According to PBEsol, Ir5 Nb1 Ta4 in P4/mmm has a volume of 15.6 A^3/atom.
At the PBEsol level, Ba1 Lu4 O9 Sr2 in R3 shows a volume of 15.4 A^3/atom.
At the HSE03 level, Ge1 La8 Si7 in Cm shows a volume of 25.8 A^3/atom.
At the PBEsol level, Al2 Ga1 In1 P3 Sb1 in Pm shows a volume of 23.6 A^3/atom.
According to r2SCAN, Co2 Mo2 W1 in I4mm has a volume of 13.7 A^3/atom.
At the PBEsol level, As1 La8 N1 P2 S3 in C2/m shows a volume of 26.7 A^3/atom.
According to EAM (force field), Ag6 Pd7 in R-3m has a volume of 16.4 A^3/atom.
At the PBEsol level, Cr2 W3 in P4/mmm shows a volume of 13.9 A^3/atom.
At the r2SCAN level, In2 Te4 Tl2 Zr1 in P-1 shows a volume of 33.7 A^3/atom.
At the PBEsol level, As4 La5 S1 in I4/mmm shows a volume of 27.7 A^3/atom.
At the PET-OMat-S (machine-learned potential) level, Ba1 Ca1 Co2 O5 in P4/mmm shows a volume of 12.8 A^3/atom.
According to r2SCAN, Hf3 In2 Ti3 in Pmm2 has a volume of 20.0 A^3/atom.
At the WC level, Cl2 F1 Rb1 in P4/mmm shows a volume of 26.5 A^3/atom.
According to PBEsol, B3 N2 Zr6 in C2/m has a volume of 14.4 A^3/atom.
According to PBEsol, Ca1 Mg1 P1 in I4/mmm has a volume of 20.8 A^3/atom.
At the MACE-MPA-0 (machine-learned potential) level, Al4 Fe3 Ir1 in P4/mmm shows a volume of 12.3 A^3/atom.